Simulation summary

Crystal; Symmetry; System; expt.; Method; Remark; Result
Li2CdI4; I-42m; -; -; LDA+SOC; -; wavenumber of the lowest-lying optical phonon at the Brillouin zone centre (negative if imaginary) 39.87 cm^-1
NaGdSe2; R-3m; -; -; MACE-MPA-0 (machine-learned potential); -; wavenumber of the lowest-lying optical phonon at the Brillouin zone centre (negative if imaginary) 107.2 cm^-1
orthorhombic hafnium zirconium aluminum carbide Hf₂ZrAlC₄; Pmmm, no. 47; -; -; DFT-PBEsol; -; "wavenumber of the lowest-lying optical phonon at the Brillouin zone centre (negative if imaginary) 126.1 cm^-1; e-ph coupling constant 0.393; electron mean free path (EMFP) at 300 K 6.965 nm"
tetragonal beryllium mercury lead arsenide BeHgPb₂As₄; I4̄2m, no. 121; -; -; PET-MAD-S 1.6 (machine-learned potential); -; wavenumber of the lowest-lying optical phonon at the Brillouin zone centre (negative if imaginary) 40.98 cm^-1
γ-Si3N4; Fd-3m; +3% biaxial strain in the (111) plane, other dimensions held; -; DFT-PBEsol; -; wavenumber of the lowest-lying optical phonon at the Brillouin zone centre (negative if imaginary) 288.3 cm^-1
monoclinic Sr₂Ba₂AsSbI₂; P2/m, no. 10; -; -; hybrid DFT (HSE06); -; wavenumber of the lowest-lying optical phonon at the Brillouin zone centre (negative if imaginary) 18.12 cm^-1
trigonal InNaGeF₆; P312, no. 149; lattice parameters set to NaInSnF₆ values; -; DFT (r2SCAN); -; "wavenumber of the lowest-lying optical phonon at the Brillouin zone centre (negative if imaginary) 36.62 cm^-1; mean clamped-ion dielectric constant 2.217; direction-averaged n(0) 1.489; Δn (ne − no) 0.014"
tetragonal Au₄Co₃ intermetallic; I4/mmm, no. 139; -; -; DFT (r2SCAN); doubtful: it relaxed to a cell whose proportions differ from the given one's by over 8%; wavenumber of the lowest-lying optical phonon at the Brillouin zone centre (negative if imaginary) 40.65 cm^-1
hexagonal yttrium(III) oxide; P3̄m1, no. 164; +1.5% uniaxial strain parallel to [11̄00]; "unstrained Y2O3 (Ia-3): thermal conductivity 14 W/(m K) (293 K); unstrained Y2O3 (bixbyite, Ia-3): thermal conductivity 13 W/(m K) (300 K); unstrained Y2O3 (cubic, Ia-3): thermal conductivity 14 W/(m K) (polycrystal, 300 K)"; DFT-PBEsol; -; "wavenumber of the lowest-lying optical phonon at the Brillouin zone centre (negative if imaginary) 139.6 cm^-1; average lattice thermal conductivity at 300 K 5.551 W/mK; lattice contribution to the thermal conductivity normal to the c axis at 300 K 5.541 W/mK; phonon thermal conductivity along the c-axis at 300 K 5.571 W/mK; mean κ_lat of the monoisotopic crystal at T = 300 K 5.553 W/mK"
monoclinic Ga₃BAsSb₂P; Pm, no. 6; -; -; DFT (LDA); -; wavenumber of the lowest-lying optical phonon at the Brillouin zone centre (negative if imaginary) 44.82 cm^-1
tetragonal yttrium bismuth vanadium oxide YBiV₂O₈; I4̄m2, no. 119; -; -; DFT-PBEsol; -; "wavenumber of the lowest-lying optical phonon at the Brillouin zone centre (negative if imaginary) 76.89 cm^-1; mean clamped-ion dielectric constant 5.058; direction-averaged n(0) 2.249; Δn (ne − no) 0.280"
InPO4; I-4; -; -; SG4; -; wavenumber of the lowest-lying optical phonon at the Brillouin zone centre (negative if imaginary) 98.90 cm^-1
tetragonal AlLi₂BS₄; I4̄, no. 82; -; -; WC; -; wavenumber of the lowest-lying optical phonon at the Brillouin zone centre (negative if imaginary) 130.2 cm^-1
tetragonal mercury zinc telluride Hg₃Zn₂Te₅; I4̄m2, no. 119; uniaxial strain ∥ [001]: +2.4%, transverse dimensions constant; -; BEEF-vdW; doubtful: the result may have an error that comes from the set-up or the analysis; wavenumber of the lowest-lying optical phonon at the Brillouin zone centre (negative if imaginary) -62.02 cm^-1
Mg3BN3; P4/mmm; at 8 GPa; -; DFT (r2SCAN); -; "wavenumber of the lowest-lying optical phonon at the Brillouin zone centre (negative if imaginary) 150.4 cm^-1; average lattice thermal conductivity at 300 K 27.28 W/mK; lattice contribution to the thermal conductivity normal to the c axis at 300 K 31.88 W/mK; phonon thermal conductivity along the c-axis at 300 K 18.09 W/mK; mean κ_lat of the monoisotopic crystal at T = 300 K 28.53 W/mK"
orthorhombic CGe₃Si₆; Imm2, no. 44; -; -; DFT (r2SCAN); -; wavenumber of the lowest-lying optical phonon at the Brillouin zone centre (negative if imaginary) 85.34 cm^-1